Calculated properties

formula  symmetry  theory  heat of formation [eV/atom]
Cd1 Mg6 O7  R3̄m, No. 166  DFT-r2SCAN  -2.70
W3TeSe5  Cmc21  r2SCAN+rVV10  -0.52
Cu3 Lu1 O6  C2/m, No. 12  DFT-r2SCAN  -1.41
B1 Ga3 O6  Pnma, No. 62  r2SCAN+rVV10  -2.26
Co9 Ge4 La1  I4/mcm, No. 140  DFT-r2SCAN  -0.20
Ac1 H2 N2 Na1  C2/m, No. 12  DFT-r2SCAN  -0.75
Ag1 Ba1 Cu1 Ge1 S4  I4̄, No. 82  DFT-HSE06  -0.93
Ba12 Bi1 O32 V7  Cm, No. 8  DFT-r2SCAN  -2.96